DFT results

SbIn$_{3}$S$_{6}$ (space group P2$_{1}$/m, monoclinic)
functional: GGA-PBEsol
average volume per atom: 22.8 Å³ per atom